Simulation summary

slab of Si(100)-(2×1) with each dimer atom capped by one H and HCl subsequently added at an areal density of 3.4 nm⁻², recoil ejection of Cl from the surface, single trajectory, topmost Cl bonded to 1 surface Si atom and given 4.685 eV of kinetic energy along the outward normal, 1.18 nm² supercell, T = 0 K
functional: r2SCAN molecular dynamics
out-of-plane kinetic energy of the chlorine atom at 10.31 fs: 4.06 eV
out-of-plane kinetic energy of the chlorine atom at 22.53 fs: 2.82 eV
out-of-plane kinetic energy of the chlorine atom at 37.93 fs: 1.48 eV
out-of-plane kinetic energy of the chlorine atom at 59.93 fs: 0.27 eV
out-of-plane kinetic energy of the chlorine atom at 136.93 fs: 0.01 eV

Au₃Cd [Pm-3m, no. 221]
functional: r2SCAN+SOC
remark: not checked against measurements
squared free-carrier (Drude) plasma energy: 69.2 eV²

α-cristobalite SiO2(101) with 4.9 single silanols per nm², Al atom (in C9H23Al2O2; bonded to 2 O and 2 C) of the adsorbed product of the step O-SiMe3* + [AlMe2(OiPr)]2 → O-Al2Me3(OiPr)2* + SiMe4 (earlier: SiMe3(NMe2) binds at O-H and loses NMe2 as HNMe2), coverage 0.61 per nm²
functional: HSE06 ΔSCF on r2SCAN+rVV10 geometries
remark: its lab check passed, but had no case like this; its calibration, in a metal, may not carry over; the product may have lower forms
Al 2p3/2 BE (vs. E_vac of the adsorbate-free surface, one-point calibration to experiment): 79.00 eV

CrB-type strontium monosilicide, crystal structure from r2SCAN, cell edges c, a, b in order of increasing length
functional: r2SCAN+SOC + Boltzmann transport with a constant mean free path
remark: not checked against measurements
[ρ(B) − ρ(0)]/ρ(0) (orbital, B ⊥ J, mean of three axes, Bλ = 100 T nm): 1.3 %
[ρ(B) − ρ(0)]/ρ(0) (orbital, B ⊥ J, mean of three axes, Bλ = 1000 T nm): 57 %
orbital Δρ_∥/ρ_0 averaged over three axes at Bℓ = 100 T·nm: 0.31 %
orbital Δρ_∥/ρ_0 averaged over three axes at Bℓ = 1000 T·nm: 7.8 %

perovskite SrTiO3 with 3 Ba for Sr in 4 formula units, lowest arrangement found, (001) film at 0% biaxial strain, space group Pm, pseudocubic axes a ≤ b, single domain at 0 K and fixed strain
functional: PBEsol
remark: the same calculation in r2SCAN+rVV10 missed its lab check; for one orientation of the dopants; seems to include a switch that may be irreversible; the cell is polar, so this may be a frozen ferroelectric's response; omits the quantum motion that keeps real SrTiO3 non-polar
large-signal ε_r (E ⊥ film plane, ±1 MV/cm): 280
induced OOP polarization at 1 MV/cm (dielectrically stiffer sense): 5.42 μC/cm²
out-of-plane energy storage density at 1 MV/cm (stiffer polarity): 2.51 J/cm³

carbon occupying interstitial sites at the (110) twin boundary of MnP-structured NiSi, GB solute coverage = 1.47 atoms nm⁻²
functional: PBEsol
remark: not checked against measurements
E_seg (best site, relative to the matching site in bulk NiSi, negative if bound): -0.73 eV

tetragonal (P42/nmc) phase of HfO₂ doped with Be on 6.25% of cation sites, with 3.12% of the O sites vacant for charge compensation, zero stress, one Hf₃₀Be₂O₆₂ special quasirandom structure (SQS)
functional: LDA
remark: not checked against measurements; the tetragonal cell is distorted, and is tetragonal only on average
minimum pseudocubic lattice parameter: 5.002 Å
b_pc (a_pc ≤ b_pc ≤ c_pc): 5.022 Å
longest pseudocubic axis: 5.082 Å

gaseous CO2, name: carbon dioxide
functional: ωB97M-V//ωB97X-D3(BJ)
O(2p) character of the hole left by vertical ionisation: 99 %
root-mean-square orbital radius r_rms of the electron removed by vertical ionization: 1.4 Å

MgO [Fm-3m], slip by 1/2[110] on (001), between atomic planes 2.10 Å apart
functional: HSE06 on r2SCAN geometries
remark: not checked against measurements
unstable SFE with out-of-plane relaxation only: 1963 mJ/m²

gaseous HfI2, name: hafnium diiodide
functional: ωB97M-V//ωB97X-D3(BJ)
remark: spin-contaminated
ground-state spin multiplicity (2S + 1): 1

formation of RhH(OH)Cl(PF₃) from RhCl(PF₃) and H₂O by gas-phase oxidative addition
functional: ωB97X-D3(BJ)
atomic charge of Rh in the first reactant from Hirshfeld population analysis: 0.35 e
O–H interatomic distance for the bond undergoing reaction in the second reactant: 0.96 Å
O-H Mayer BO (reacting bond, reactant 2): 1.00
Hirshfeld atomic charge q(O) in the second reactant: -0.33 e

0.25 ML O(fcc)/Ir(111)-(2×2), Cl atom (in Cl2P; bonded to P) of reacted PCl3 (split into Cl2P (on Ir and O) and Cl (on Ir)), surface coverage 0.98 nm⁻²
functional: PBEsol ΔSCF on r2SCAN+rVV10 geometries
remark: not checked against measurements; other products may be lower
Cl 2p3/2 XPS chemical shift referenced to Cl bonded to P in the free PCl₃ molecule after addition of the adsorbate-free surface's work function: -1.60 eV